## Fm-3m Co2FeAl(100) on P63/mmc Zr2InN(0001)
r2SCAN+rVV10 results
work of separation W_sep: 4.93 J m⁻²
shortest nearest-neighbour distance across the interface: 2.50 Å
contact potential difference Φ(Co2FeAl) − Φ(Zr2InN): -0.40 eV

## largely disordered AgBa gate on a-ZrO2
r2SCAN with HSE06 band edges results
remark: a learned potential made the glass; doubtful
Schottky barrier Φ_p: 4.373 eV

## Pmmn Ag3Sn(001) on Im-3m Ta(100)
r2SCAN+rVV10 results
work of separation W_sep: 3.04 J m⁻²
shortest nearest-neighbour distance across the interface: 2.80 Å
contact potential difference Φ(Ag3Sn) − Φ(Ta): 0.44 eV

## I-42d ZnSiAs2 (110) on top of I-42d ZnGeP2 (110)
r2SCAN+rVV10 with dielectric-dependent hybrid r2SCAN band edges results
remark: not checked against measurements
valence band offset E_v(ZnSiAs2) − E_v(ZnGeP2): 0.23 eV
conduction band offset E_c(ZnSiAs2) − E_c(ZnGeP2): 0.12 eV

## interfacial indium impurity on silicon lattice sites, TiN(001) on Si(001), areal density 1.35 × 10¹⁴ cm⁻²
HSE06 results
remark: an idealized interface; the same calculation in r2SCAN failed its lab check
relative energy E_rel on an interior Si lattice site (main interface site taken as zero): 1.87 eV
relative energy (Si site in the 3rd Si atomic layer vs. main interface site): 1.01 eV
ΔE vs. main interface site (Si site, atomic layer 1 of Si): 0.00 eV

## P-3m1 Ge2Sb2Te5(0001) on P63mc InN(0001)A
r2SCAN+rVV10 results
work of separation W_sep: 1.00 J m⁻²
shortest nearest-neighbour distance across the interface: 2.03 Å
interface dipole: 0.14 eV

## ScRu/Si (111)
r2SCAN with HSE06 band edges results
remark: this method failed its lab check
Schottky barrier Φ_n: 0.33 eV
Schottky barrier Φ_p: 0.79 eV

## TaNi2/ZnO (0001)
r2SCAN with HSE06 band edges results
remark: this method failed its lab check
Schottky barrier Φ_n: -0.71 eV
Schottky barrier Φ_p: 3.21 eV

## I4/mcm Pt3Ge (101)/P2_12_12_1 BaGeO3 (001) stack
r2SCAN+rVV10 results
remark: this method failed a lab check: work of separation
work of separation W_sep: 1.16 J m⁻²

## amorphous SiO2/largely crystalline HfO2 with a mixed oxide layer of 75% Mo and 25% La
r²SCAN results
remark: a learned potential made the glass
shift in threshold voltage: -0.326 V
increase in total thickness (Δd): 4.061 Å
energy per cation relative to the crystalline oxide: -0.384 eV

## InGaAs (In fraction 0.1875)–InAlP (In fraction 0.8125) heterointerface grown on In0.1875Ga0.8125As(110)
HSE06 with spin–orbit coupling results
conduction band offset E_c(In0.8125Al0.1875P) − E_c(In0.1875Ga0.8125As): 0.390 eV
valence band offset E_v(In0.1875Ga0.8125As) − E_v(In0.8125Al0.1875P): 0.493 eV
computed bandgap of In0.1875Ga0.8125As: 0.980 eV
computed bandgap of In0.8125Al0.1875P: 1.863 eV

## Pm-3m TmTl(110) on Pm-3m RbCaF3(110)
r2SCAN+rVV10 results
remark: this method failed a lab check: work of separation
work of separation W_sep: 1.18 J m⁻²

## Fm-3m ZrO2 (110) (distorted by relaxation)/P6_3/mmc Ti (0001) stack
r2SCAN+rVV10 results
remark: an idealized interface; this method failed its lab check
frozen-ion A/C of the interface: -3.5 m²/F
interface contribution to EOT (frozen ions): -1.2 Å

## Fm-3m Ag (110)/P2_1/m TiS3 (001) stack
r2SCAN+rVV10 results
remark: this method failed a lab check: work of separation
work of separation W_sep: 0.87 J m⁻²

## I4/mcm CuAl2 (110) on an I4/mmm CaO2 (001) substrate
r2SCAN+rVV10 with HSE06 band edges results
remark: this method failed a lab check: a barrier's change between two metals on one substrate
Schottky barrier Φ_n: 2.53 eV
Schottky barrier Φ_p: 2.58 eV

## I-42d ZnGeAs2 (100) on top of I-42d MgGeP2 (001)
HSE06 results
remark: not checked against measurements
valence band offset E_v(ZnGeAs2) − E_v(MgGeP2): 0.68 eV
conduction band offset E_c(ZnGeAs2) − E_c(MgGeP2): -0.36 eV

## P6_3/mmc Ru (0001)/P4/mmm K2PdCl4 (001) stack
r2SCAN+rVV10 results
shortest nearest-neighbour distance across the interface: 3.14 Å
interface dipole: 1.15 eV

## crystalline NbTaN2 on amorphous HfSiO4 with 2 O/nm² between them
r²SCAN results
remark: a learned potential made the glass
vacuum work function of the electrode cleaved from the insulator: 4.854 eV
work of separation W_sep without relaxation: 2.777 J m⁻²

## P6_3/mmc Cr2AlC (0001)/I-42m Cu2CdSiTe4 (110) stack
r2SCAN+rVV10 results
shortest nearest-neighbour distance across the interface: 2.51 Å
interface dipole: 0.07 eV

## crystalline Nb3TiC4 gate on a-HfO2, interfacial oxygen 4.5 nm⁻²
r²SCAN results
remark: a learned potential made the glass; this method failed its lab check
eWF: 3.823 eV

## P6_3/mmc Zr (0001) on a P2_12_12_1 As2O5 (101) substrate
r2SCAN+rVV10 with HSE06 band edges results
remark: this method failed a lab check: a barrier's change between two metals on one substrate
Schottky barrier Φ_n: 0.47 eV
Schottky barrier Φ_p: 3.32 eV

## In0.5625Al0.4375As0.5625P0.4375–GaAsSb (Sb fraction 0.1875) heterointerface grown on In0.3125Ga0.6875As(001)
HSE06 with spin–orbit coupling results
conduction band offset E_c(GaAs0.8125Sb0.1875) − E_c(In0.5625Al0.4375As0.5625P0.4375): -0.288 eV
valence band offset E_v(In0.5625Al0.4375As0.5625P0.4375) − E_v(GaAs0.8125Sb0.1875): -0.636 eV
computed bandgap of In0.5625Al0.4375As0.5625P0.4375: 1.751 eV
computed bandgap of GaAs0.8125Sb0.1875: 0.827 eV

## P63/mmc Zn(0001) on R-3m KNdS2(10-14)
r2SCAN+rVV10 results
remark: this method failed a lab check: work of separation
work of separation W_sep: 0.72 J m⁻²

## NiSi(010)/Si(001) junction with Pt replacing Ni at the interface, areal density 1.69 × 10¹⁴ cm⁻²
r²SCAN results
remark: an idealized interface; this method failed its lab check
segregation energy from bulk NiSi: -0.53 eV
ΔSBH for electrons (doped − undoped): -0.02 eV